| Formula | Space group | Functional | Electrons per atom (filled shells, Nb 4d) | Band centre from the valence band top (filled shells, Nb 4d) [eV] | Electrons per atom (filled shells, O 2p) | Band centre from the valence band top (filled shells, O 2p) [eV] |
|---|---|---|---|---|---|---|
| NaNbO3 | Pna2_1 | r2SCAN | 2.5 | -3.49 | 4.9 | -2.05 |